The reaction [C4H7O2]* + MoO2Cl2 → Cl* + [C4H7O2]MoO2Cl at a full inhibitor layer of butanoic acid (bound by nPrCOOH + OH* → C4H7O2* + H2O; 3.4 per nm²) on amorphous SiO2 with 4.1×10¹⁴ OH/cm² (1.45 nm² supercell, gas pressure 10 Pa) was studied in transition-state theory on optB88-vdW//r2SCAN+rVV10 (remark: not checked against measurements; one patch of a glass that a learned potential made; the slab has a lower form; with estimated vibrations), where its log10 of the surface reaction rate constant relative to the adsorbed state, k in s⁻¹, T = 400 °C equals -1.0.